The (001) face of LiAgF$_4$ (lithium silver fluoride) [P2$_1$/c] (4.0 Å film) was studied in GGA-PBEsol, where its surface energy equals 0.22 J/m2.